formula; symmetry; system; method; result; observed
MoB2; P6_3/mmc; -; MACE-MPA-0 (machine-learned potential); "arithmetic mean of the Voigt and Reuss shear moduli 196.1 GPa; Young's modulus E in the Hill approximation 493.1 GPa; elastic stiffness coefficient c11 605.3 GPa; elastic stiffness coefficient c12 171.6 GPa; elastic stiffness coefficient c13 215.4 GPa; elastic stiffness coefficient c33 637.7 GPa"; MoB2 (phase not stated): Young's modulus 569 GPa
AlInSe3; R32; -; MACE-MPA-0+D3(BJ) (machine-learned potential); "arithmetic mean of the Voigt and Reuss shear moduli 20.43 GPa; Young's modulus E in the Hill approximation 55.88 GPa; elastic stiffness coefficient c11 105.1 GPa; elastic stiffness coefficient c12 64.83 GPa; elastic stiffness coefficient c13 47.16 GPa; elastic stiffness coefficient c33 106.4 GPa"; -
CdHg2SeTe2; P3m1; -; Stillinger-Weber (force field); "arithmetic mean of the Voigt and Reuss shear moduli 17.44 GPa; Young's modulus E in the Hill approximation 46.36 GPa; elastic stiffness coefficient c11 71.08 GPa; elastic stiffness coefficient c12 33.96 GPa; elastic stiffness coefficient c13 30.95 GPa; elastic stiffness coefficient c33 72.37 GPa"; -
PbCl2; P3m1; -; rVV10; "arithmetic mean of the Voigt and Reuss shear moduli 7.70 GPa; Young's modulus E in the Hill approximation 20.58 GPa; elastic stiffness coefficient c11 40.18 GPa; elastic stiffness coefficient c12 21.92 GPa; elastic stiffness coefficient c13 18.54 GPa"; PbCl2 (orthorhombic, Pnma): shear modulus 10.24 GPa (298 K, Hill average of single-crystal constants, Brillouin scattering elastic constants)
1T-HfS2; -; -; vdW-DF-C09; "arithmetic mean of the Voigt and Reuss shear moduli 32.79 GPa; Young's modulus E in the Hill approximation 79.32 GPa; elastic stiffness coefficient c11 153.1 GPa; elastic stiffness coefficient c12 30.10 GPa; elastic stiffness coefficient c13 11.80 GPa"; -
BaSiO3; Amm2; -; DFT-PBEsol; "arithmetic mean of the Voigt and Reuss shear moduli 55.09 GPa; Young's modulus E in the Hill approximation 138.7 GPa; isotropic Poisson ratio (VRH) 0.259; longitudinal wave velocity of the polycrystalline aggregate 5.605 km s⁻¹; aggregate shear-wave velocity VS 3.197 km s⁻¹"; -
PbZrO3; Pm-3m; at 5 GPa; DFT-r2SCAN; "arithmetic mean of the Voigt and Reuss shear moduli 91.01 GPa; Young's modulus E in the Hill approximation 235.8 GPa; elastic stiffness coefficient c11 365.4 GPa; elastic stiffness coefficient c12 105.3 GPa; elastic stiffness coefficient c44 71.43 GPa"; PbZrO3 (cubic perovskite, Pm-3m) at ambient pressure: C11 180.3 GPa (single crystal, paraelectric phase, softened close to the antiferroelectric transition temperature, Brillouin light scattering), C44 62.6 GPa (single crystal, paraelectric phase, close to the antiferroelectric transition temperature, Brillouin light scattering)
AgNi; P-6m2; -; EAM (force field); "arithmetic mean of the Voigt and Reuss shear moduli 36.25 GPa; Young's modulus E in the Hill approximation 99.24 GPa; elastic stiffness coefficient c11 177.2 GPa; elastic stiffness coefficient c12 110.6 GPa; elastic stiffness coefficient c13 89.11 GPa; elastic stiffness coefficient c33 201.5 GPa"; -